DFT results

transition-state theory on rev-vdW-DF2//r2SCAN+rVV10 (no better than guessing on published processes) gives the initial uptake of bis(cyclopentadienyl)ruthenium with no inhibitor on W(110), with half a layer of O in threefold hollows (2×1) versus amorphous SiO2 with 4.1 OH per nm² (precursor at 10 Pa) (remark: this method missed its lab check on sticking probabilities; first steps on ideal surfaces, not a film's selectivity; one patch of a glass that a learned potential made; the limits are for a further step that takes 1 s or no time; the slab has a lower form; this approach missed its lab check on selectivity; uptake on O-covered W may be too high) a lower limit of log10 of the uptake rate on O-covered W over that on SiO2 (150 °C) of 13.9 and a upper limit of log10 of the uptake rate on O-covered W over that on SiO2 (150 °C) of 15.0.